Simulation summary

[rev-vdW-DF2] ZrSSe (Se-Zr-S upward) stacked on GaSe in the AbbA CbA configuration, bottom-up stacking notation, uppercase anions, strained into a commensurate 1×1 cell (remark: not checked against measurements; sensitive to the choice of valence shells): E − E(AbbA BaC) = -19.37 meV per unit cell, vertical separation between the closest atomic planes of neighboring layers = 3.053 angstrom